Computed values

DFT (r2SCAN) gives Ni2B (I4/mcm) (+2.4% uniaxial strain along [001]) a minimum optical phonon frequency ω_min at the Γ point (imaginary modes negative) of 135.4 cm^-1.